DFT results

Q: What does optB88-vdW//rev-vdW-DF2 give for the dissociation step *Mo(PF3)6 → *Mo(PF3)5 + *PF3 on N/Mo(110) with 4.6 N atoms per nm² already on the surface (A = 1.75 nm²) (remark: this method puts whole depositions too far uphill; the layer rearranges into a higher form than its reference, and a lower one may exist; an adsorbed state may be short-lived; the search may have missed a lower arrangement of the layer)?
A: The ΔE_rxn (species adsorbed separately) is -1.84 eV.

Q: What does RPBE//rev-vdW-DF2 give for the reaction Al(iPr-amd)(C2H5)* → Al(iPr-amd)* + C2H5* on Al-terminated NiAl(100) (iPr-amd: N,N'-diisopropylacetamidinate) (remark: this method puts whole depositions too far uphill)?
A: The ΔE_rxn (species adsorbed separately) is -0.01 eV.

Q: What does optB88-vdW//rev-vdW-DF2 give for the reaction Si3H8* → SiH3SiH2SiH2* + H* on Si/Ti-terminated Ti5Si3(0001) (remark: not checked against measurements; the program warned about an electronic state; an adsorbate has partly split)?
A: The ΔE_rxn (species adsorbed separately) is -1.71 eV.

Task: estimate the optB88-vdW//rev-vdW-DF2 result for the reaction Ti(cyclo[CCHCHCHCH])(CH3)2(Cp)* → Ti(CH3)2(Cp)* + cyclo[CCHCHCHCH]* on Si-terminated TiSi(210) (axes b < c < a) (remark: this method puts whole depositions too far uphill; an adsorbate's ring lies on the surface, and has nearly left its metal).
Answer: ΔE_rxn (species adsorbed separately) -0.66 eV

Task: estimate the optB88-vdW//rev-vdW-DF2 result for the reaction (CH3)3CNH2* → (CH3)3CNH* + H* on Al-terminated Al3Ta(110) precovered with 17.2 Al per nm² (1.4 nm² cell) (remark: not checked against measurements).
Answer: ΔE_rxn (species adsorbed separately) -0.43 eV

Task: estimate the rev-vdW-DF2 result for the elementary step HCHO* ⟶ CH2* + O* on a Ru(0001) surface precovered with 2,3-dimethylbutadiene at 1.3 nm⁻² (1.59 nm² cell, dmbd: 2,3-dimethylbutadiene) (remark: not checked against measurements).
Answer: ΔE_rxn (species adsorbed separately) -1.11 eV

Task: estimate the rev-vdW-DF2 result for Si3H8* → SiH3SiH2* + SiH3* on Br-precovered, Si-terminated Mo3Si(110) (7.4 Br/nm²) (A = 1.35 nm²) (remark: not checked against measurements; it may split as it lands; the layer rearranges into a higher form than its reference, and a lower one may exist; an adsorbed state may be short-lived).
Answer: ΔE_rxn (species adsorbed separately) 0.66 eV

Q: What does rev-vdW-DF2//r2SCAN+rVV10 give for the reaction O-H* + O-ZrCl3* → (O)2ZrCl2* + HCl (later ligand exchange; following O-H* + ZrCl4 → O-ZrCl3* + HCl; the grafted Zr is bonded to one O and two OH of the surface) on hexagonal La2O3(0001) hydroxylated to 10.0 OH/nm² (surface supercell of 1.20 nm²) (remark: not checked against measurements; may be largely strain; other bonds change too)?
A: The ΔE_rxn (separated products) is 2.13 eV, the energy of reaction to the adsorbed products (desorption not included) is 1.31 eV and the desorption energy of the gas-phase product is 0.82 eV.